K$_{4}$Ge$_{3}$Si$_{20}$ (Pm$\bar{3}$n, No. 223); r2SCAN meta-GGA; bulk elastic modulus 75 GPa
L12 YPt$_{3}$(111) surface (Pm$\bar{3}$m, No. 221); r2SCAN meta-GGA; surface formation energy 1.70 J/m^2
V5W3O20 (P1); r²SCAN+U; formation energy from the elements -2.29 eV/atom
Sc$_{5}$AsS$_{4}$ (Immm, No. 71); r²SCAN+rVV10; formation energy from the elements -2.05 eV/atom